Computed values

DFT (r2SCAN) run on CaAs2O6 [P-31m] finished: electronic permittivity by r2SCAN = 3.36
DFT (r2SCAN) run on Ho2MgGe2 [P4/mbm], (100) surface, alternative termination finished: work function = 3.91 eV
DFT (r2SCAN) run on Y5Ru2O12 [C2/m] finished: net magnetic moment = 0.00 μB per atom
DFT (r2SCAN) run on Pd4Cu [I4/mmm] finished: density = 11.38 g/cm³, energy above competing phases = 4 meV/atom, cohesive energy = 4.10 eV/atom, states at Fermi level = 1.29 per eV per atom